Crystal & Symmetry & Functional & Volume in a learned potential, at its own relaxed structure [Å³ per atom] & Formation energy in a learned potential, at its own relaxed structures [eV per atom] & Energy above rivals in a learned potential, at its own relaxed structures [meV per atom] \\
\hline
PtGe2As4 & P2/m & the learned potential PET-MAD, at its own relaxed structure and not DFT's & 22.31 & -0.219 & 61 \\